First-principles data

[HSE06] GeSSe, two-dimensional (2D) nanosheet, in the HfSSe lattice (remark: doubtful): electron affinity = 6.0 eV
[LDA] Pb2SSe, sheet, +4% uniaxial strain along a shortest lattice vector (remark: doubtful): electron affinity = 3.8 eV
[LDA] In2SeS, sheet (remark: doubtful): electron affinity = 4.7 eV
[PBEsol] MoSSe, two-dimensional (2D) nanosheet (remark: doubtful): electron affinity = 3.8 eV